{"compound": "CaCrO4", "space_group": "I41/a", "system": "at 600 K", "method": "DFT (r2SCAN)", "upper cut-off frequency enclosing 50% of the integrated spectral thermal conductivity κ(ω) for 100 nm grains [1/cm]": 99, "upper cut-off frequency enclosing 90% of the integrated spectral thermal conductivity κ(ω) for 100 nm grains [1/cm]": 429}